Compound & Space group & System & Functional & Remark & Result \\
\hline
orthorhombic PtCu₃Al & Imm2 & sheared by +3.38% between the [001] and [100] axes & r2SCAN & - & electronic DOS in a window of about ±0.2 eV centered on the Fermi energy 0.295 states/eV per atom; E_strain 2.347 meV/atom; shear stress τ 1.766 GPa \\
tetragonal Ir₄Cd₃Si & I4/mmm & - & WC & - & electronic DOS in a window of about ±0.2 eV centered on the Fermi energy 0.371 states/eV per atom \\
HgGe2SnTe4 & Cmmm & - & PBEsol & - & electronic DOS in a window of about ±0.2 eV centered on the Fermi energy 0.345 states/eV per atom \\
rhombohedral indium metal & R3̄m & - & r2SCAN & - & electronic DOS in a window of about ±0.2 eV centered on the Fermi energy 0.457 states/eV per atom; mean Fermi speed 12.58 10⁵ m/s \\
tetragonal LaCuZnGe₂ & I4̄m2 & - & BEEF-vdW & - & electronic DOS in a window of about ±0.2 eV centered on the Fermi energy 0.474 states/eV per atom \\
tetragonal Au₂InBi₃ & P4/mmm & - & LDA (VWN) & doubtful & electronic DOS in a window of about ±0.2 eV centered on the Fermi energy 0.481 states/eV per atom \\
orthorhombic Nb₃PbC & Cmcm & - & PBEsol & - & electronic DOS in a window of about ±0.2 eV centered on the Fermi energy 0.637 states/eV per atom \\
trigonal NaLa₂Se₃ & P3̄m1 & - & SCAN & - & electronic DOS in a window of about ±0.2 eV centered on the Fermi energy 0.310 states/eV per atom \\